compound & symmetry & method & remark & result \\
\hline
MnCu₅Au₄ & C2/m, No. 12 & r2SCAN & - & field gradient Vzz (Mn) 1.96 ×10²¹ V/m²; field gradient's asymmetry (Mn) 0.66; quadrupole coupling size (Mn) 15.7 MHz; highest NQR line (Mn) 4.38 MHz \\
TbCo₁₂B₆ & R3̄m, No. 166 & r2SCAN & metallic, and in good metals electrons carry most of the heat & bulk over shear modulus 1.83; longitudinal sound speed 6.71 km/s; transverse sound speed 3.77 km/s; mean sound speed 4.20 km/s; Debye temperature 585 K; minimum lattice thermal conductivity 1.7 W/(m K) \\
LaAgAl₅ & P4/mmm, No. 123 & r2SCAN & - & elastic constant (C11) 145 GPa; elastic constant (C12) 15.6 GPa; elastic constant (C13) 43.3 GPa; elastic constant (C33) 144 GPa; elastic constant (C44) 36.1 GPa; elastic constant (C66) 41.7 GPa \\
Sm2Be2GeO7 & P-421m & r2SCAN & - & distance to the next valence band 0.00 eV \\
TiMnGa₂ & P4/mmm, No. 123 & r2SCAN & - & plasma frequency 5.05 eV; rms Fermi velocity 5.26 ×10⁵ m/s; resistivity times mean free path 10.6 ×10⁻¹⁶ Ω m²; lowest plasma frequency 4.79 eV; highest plasma frequency 5.17 eV; resistivity times mean free path along best axis 10.2 ×10⁻¹⁶ Ω m² \\
Ba₂GaTeSe₅ & Cmc2₁, No. 36 & r²SCAN+rVV10 & - & mean Bader basin volume (Ba) 26.9 Å³; mean Bader basin volume (Ga) 15.4 Å³; mean Bader basin volume (Te) 26.1 Å³; mean Bader basin volume (Se) 34.0 Å³ \\
Ag₂AuSbTe₄ & P2/m, No. 10 & r²SCAN+rVV10 & - & nearest neighbours (Au–Te) 2.66 Å; nearest neighbours (Ag–Te) 2.81 Å; nearest neighbours (Sb–Te) 3.04 Å \\
Sr2Ir2In3Sn & Cm & r2SCAN & - & bulk modulus 63 GPa \\
Sc₃RhPdPtGa₃ & P6̄, No. 174 & r2SCAN & - & unscreened plasma energy of free electrons 3.09 eV; lowest plasmon 14.30 eV; sunlight absorbed by an opaque piece 46 %; daylight through a 10 nm film 23 %; width of hyperbolic range 0.00 eV; mean interband ε2 from 800 to 2500 nm 33 \\
Mg₅Au₆Sn & Cmmm, No. 65 & r2SCAN & - & permittivity at 633 nm (ε1) -27; permittivity at 633 nm (ε2) 18 \\
MgIn₆Sn & P4/mmm, No. 123 & r2SCAN & - & resistivity times mean free path along worst axis 9.24 ×10⁻¹⁶ Ω m² \\
La₅SnTe₄ & I4/m, No. 87 & r²SCAN+rVV10 & - & elastic constant (C16) 24.1 GPa \\
Cs₂HgF₆ & P6₃mc, No. 186 & r2SCAN & - & formation energy -2.02 eV/atom \\
V₂Pd₉Cu & P4/mmm, No. 123 & r2SCAN & - & nearest neighbours (V–Pd) 2.66 Å; nearest neighbours (Pd–Cu) 2.72 Å; nearest neighbours (Pd–Pd) 2.72 Å \\
NiTi₂(PO₄)₃ & R3̄c, No. 167 & r²SCAN+U & - & magnetic moment 0.17 μB/atom \\
FeRh₄Pt₅ & Pmmm, No. 47 & r2SCAN & - & plasma frequency 5.18 eV; rms Fermi velocity 3.27 ×10⁵ m/s; resistivity times mean free path 7.02 ×10⁻¹⁶ Ω m²; lowest plasma frequency 3.65 eV; highest plasma frequency 6.66 eV; resistivity times mean free path along best axis 4.51 ×10⁻¹⁶ Ω m² \\